First-principles data

Crystal  Case  Functional  Remark  Result
a-HfO2 with an OH site density of 6.7 sites/nm²  reaction [C4H12NSi]* + Ru(tmm)(CO)3 → [C4H12NSi]Ru(tmm)(CO)2* + CO (Ru(tmm)(CO)3 = tricarbonyl(trimethylenemethane)ruthenium) at a full inhibitor layer of bis(dimethylamino)dimethylsilane (bound by SiMe2(NMe2)2 + H* → SiC4H12N* + C2H7N; 1.7 per nm²), less one molecule per cell,, A = 1.19 nm² per cell  HSE06-D3(BJ)//r²SCAN+rVV10  not checked against measurements; an unconfirmed saddle; one patch of a glass that a learned potential made  saddle-point energy relative to the isolated reactants 1.59 eV; ETS − EIS, with the adsorbed state as initial state (IS) 2.65 eV
a-SiO2 with an OH site density of 4.1 sites/nm²  reaction [C4H10O2Si]H* + MoCl5 → [C4H10O2Si]MoCl4* + HCl at a full inhibitor layer of butyltrihydroxysilane (bound by Si(nBu)(OH)3 + H* → SiC4H11O2* + H2O; 2.8 per nm²), A = 1.45 nm² per cell  HSE06-D3(BJ)//r²SCAN+rVV10  not checked against measurements; an unconfirmed saddle; one patch of a glass that a learned potential made; the slab has a lower form  saddle-point energy relative to the isolated reactants -0.07 eV; ETS − EIS, with the adsorbed state as initial state (IS) 1.06 eV
bare W(110)  reaction MoCp2H2 → MoH(C5H5)2* + H* (MoCp2H2 = bis(cyclopentadienyl)dihydridomolybdenum) at a full inhibitor layer of acetic acid (bound by AcOH → C2H3O2* + ½ H2; 7.4 per nm²), 1.48 nm² cell  r²SCAN+rVV10  not checked against measurements; from a constrained structure, not a true saddle; the inhibitors move aside, over an unknown barrier  saddle-point energy relative to the isolated reactants 4.93 eV; ETS − EIS, with the adsorbed state as initial state (IS) 5.45 eV; TS energy on the inhibited surface relative to that on the uninhibited surface, each at its best site 10.00 eV
a-Si3N4 with an areal density of 4.3 per nm² for NH2 and 4.3 per nm² for NH  reaction N-H* + MoO2Cl2 → N-MoO2Cl* + HCl at a full inhibitor layer of benzenethiol (bound by PhSH + NH2* → C6H5S* + NH3; 3.4 per nm²), A = 1.16 nm² per cell  rev-vdW-DF2//r²SCAN+rVV10  not checked against measurements; its edge-sharing tetrahedra may be unusually reactive; one patch of a glass that a learned potential made; the slab has a lower form  saddle-point energy relative to the isolated reactants 0.93 eV; ETS − EIS, with the adsorbed state as initial state (IS) 1.34 eV; adsorbed-product state energy with respect to the isolated reactants 0.51 eV; ΔE, separated reactants → separated products 0.77 eV
bare (0001) face of ruthenium  reaction Ti(NMe2)4 → C8H23N4Ti* + H* (by C-H scission; Ti(NMe2)4 = tetrakis(dimethylamido)titanium) at a full inhibitor layer of bis(dimethylamino)dimethylsilane (bound by SiMe2(NMe2)2 → SiC6H17N2* + ½ H2; 1.9 per nm²), less one molecule per cell,, A = 1.57 nm² per cell  r²SCAN+rVV10  not checked against measurements  saddle-point energy relative to the isolated reactants -0.63 eV; ETS − EIS, with the adsorbed state as initial state (IS) 0.56 eV; TS energy on the inhibited surface relative to that on the uninhibited surface, each at its best site 2.72 eV; adsorbed-product state energy with respect to the isolated reactants -1.56 eV
amorphous hydrogenated silicon carbide (a-SiC:H) containing 42 at.% hydrogen (Si40C44H60 model)  reaction Si-CH3 + HF → Si-F + CH4 of one molecule with one Si-CH3 bond, minimum encountered when sampling such bonds  rev-vdW-DF2 on r²SCAN+rVV10 geometries  barely checked against measurements; the glass is a bond-switching model; probably about 0.2 eV too low, to judge by coupled cluster on molecules  energy of the transition state with respect to the separated reactants (free molecule and glass) 1.08 eV
Al2O3 glass  reaction Al-O + H2O → Al-OH + H-O of one molecule with one Al-O bond, local geometry of one site picked for low-energy transition and final states: 1.83 Å bond from the attacked Al (5 O ligands) to the leaving O (bound to 3 Al, angles to the bond 118° and 148°)  r²SCAN+rVV10  barely checked against measurements; a learned potential made the glass; other bonds change too; probably about 0.2 eV too low, to judge by coupled cluster on molecules; the search is unsure in glasses with a metal; includes a lasting rearrangement of the glass  energy of the transition state with respect to the separated reactants (free molecule and glass) -0.94 eV
amorphous WO3 with 4.1 × 10¹⁴ OH/cm² (model of W native oxide)  reaction [C2H3O2]* + MoO2Cl2 → Cl* + [C2H3O2]MoO2Cl at a full inhibitor layer of acetic acid (bound by AcOH + OH* → C2H3O2* + H2O; 3.4 per nm²), A = 1.46 nm² per cell  rev-vdW-DF2//r²SCAN+rVV10  not checked against measurements; one patch of a glass that a learned potential made  saddle-point energy relative to the isolated reactants 1.39 eV; ETS − EIS, with the adsorbed state as initial state (IS) 2.11 eV; adsorbed-product state energy with respect to the isolated reactants -0.09 eV; ΔE, separated reactants → separated products 0.20 eV